Calculated properties

DFT (PBEsol) gives Al<sub>2</sub>GaP<sub>2</sub>Sb (space group P3m1, trigonal) (remark: without LO-TO splitting) a highest-frequency Γ mode without LO–TO splitting of 434 1/cm.

MACE-MPA-0 (machine-learned potential) predicts that ordered Al<sub>0.5</sub>Ga<sub>0.5</sub>BAs<sub>2</sub> (space group P-42m, tetragonal) (with the lattice vectors of AlGaB<sub>2</sub>P<sub>4</sub>) (remark: without LO-TO splitting) has a highest-frequency Γ mode without LO–TO splitting of 558 1/cm.